- alpha-aluminium oxide in R-3c, Hg_Al, spin-polarized, total moment 1 μB at charge state +2 and 2 μB at charge state +1: r²SCAN (remark: one charge would lose its carrier to a band) mass-weighted displacement ΔQ between the charge states (+2/+1) 1.40 amu^½ Å, largest displacement of an atom between the charge states (+2/+1) 0.08 Å
- pristine silver (111) substrate, surface Ag atom (bonded to H and 9 Ag; 0.1 Å above the adsorbate-free surface's top heavy atom; one of 3 alike) beside the adsorbed product of the step H2O → OH* + H* (H2O dissociates at a bond to H), coverage 0.87 × 10¹⁴ cm⁻²: PBEsol ΔSCF on r2SCAN+rVV10 geometries (remark: the product may have lower forms) core-level Ag 3d5/2 binding energy (from the Fermi level, calibrated to one measured line) 368.27 eV, core-level Ag 3d5/2 binding-energy shift (relative to the substrate's own line) -0.05 eV
- neutral complex [Te(HO2)2(OH)2(H2O)] in water, distorted square pyramidal, singlet, ligand bound by 2 O, protonated at O ×2; ligand, in any protonation state: peroxide: ωB97M-V/SMD//B3LYP-D4 with no outer waters lowest Wiberg bond order from Te to the ligand's O 0.50, highest Wiberg bond order from Te to the ligand's O 0.53, lowest Wiberg bond order from Te to hydroxide 0.73, highest Wiberg bond order from Te to hydroxide 0.74, Wiberg bond order from Te to water 0.08
- reaction of adsorbed Ni(CH2CHCH2)2 with adsorbed H to form adsorbed Ni(CH2CHCH2) and adsorbed CH3CHCH2 on the Al-terminated (10-11) facet of Ni2Al3: r2SCAN+rVV10//rev-vdW-DF2 (remark: this method puts whole depositions too far uphill) reaction energy (each species adsorbed separately) -0.86 eV